Simulation summary

According to DFT-r2SCAN, GaH6N in Cmc21 has a principal component of the electric field gradient at the gallium nucleus of 16.59 10²¹ V/m², an EFG asymmetry parameter η at Ga of 0.03, a NQR frequency ν_NQR of gallium-69 of 34.30 MHz and a C_Q(⁶⁹Ga) of 68.58 MHz.